Simulation summary

formula	system	functional	remark	result
O-site N near the a-Al2O3/a-InGaZnO4 interface	1.8 Å into the amorphous InGaZnO4 from interface 2, at a site bonded to 2 In + 2 Zn	HISS	one site in one model; one charge is only metastable; the glass itself may hold the carrier; includes a wider rearrangement of the stack; not converged with the cell's size; an unsure charge correction; the same calculation in HSE06 missed its lab check	trap energy E_T − E_V for the +3/+2 transition, with respect to the a-InGaZnO4 valence band 3.85 eV
O_i near the amorphous SiO2/amorphous InGaZnO4 interface, model 2	4.0 Å into the amorphous InGaZnO4 from interface 2, bonded to 2 In + 1 Zn at charge +1, bonded to 2 In + 1 Zn at charge -2	HISS	one site in one model; the defect moves or rebonds away from this site; not converged with the cell's size; the same calculation in HSE06 missed its lab check	trap energy E_T − E_V for the 0/-2 transition, with respect to the a-InGaZnO4 valence band 2.37 eV
O vacancy with added S near the amorphous HfO2/amorphous InGaZnO4 interface	0.8 Å into the amorphous InGaZnO4 from interface 1	HISS	one site in one model; the passivant doesn't stay bonded at the defect; includes a wider rearrangement of the stack; an unsure charge correction; the same calculation in HSE06 missed its lab check	trap energy E_T − E_V for the +6/+4 transition, with respect to the a-InGaZnO4 valence band 2.41 eV